Calculations on SrSeS2 (space group C2/c) with HSE06 yield a calculated direct band gap of 1.67 eV and a calculated fundamental gap including spin–orbit effects of 1.65 eV.
Calculations on CaCuTeO5 (space group C2/c) with HSE06 yield a calculated direct band gap of 3.52 eV and a calculated fundamental gap including spin–orbit effects of 3.47 eV.
With HSE06, we obtain for Rb2Cd2InCl7 (space group I4/mmm) a calculated direct band gap of 4.07 eV and a calculated fundamental gap including spin–orbit effects of 3.56 eV.
Calculations on NaGaTe2 (space group I4/mcm) with r2SCAN+rVV10 yield a calculated direct band gap of 0.62 eV and a calculated fundamental gap including spin–orbit effects of 0.40 eV.